{"compound": "rhombohedral O₈RbS₂Sb", "space_group": "R32", "method": "r²SCAN", "hole mass (in the ab plane) [m_e]": 10, "hole mass (along c) [m_e]": 30}